Calculated properties

## CuSn3O4, 2D sheet
PBE+D3 results
remark: doubtful: it includes the strain energy of another functional's geometry
ΔE_mix vs. isostructural 2D SnO and 2D CuO: -0.821 meV atom⁻¹

## Cu3SnO4, 2D sheet
PET-OMat-S (machine-learned potential) results
remark: doubtful: the cell and its end members may not have kept one structure
ΔE_mix vs. isostructural 2D SnO and 2D CuO: 18.79 meV atom⁻¹

## CuSnO2, sheet
DFT (PBEsol) results
remark: doubtful: the cell and its end members may not have kept one structure
ΔE_mix vs. isostructural 2D SnO and 2D CuO: 22.97 meV atom⁻¹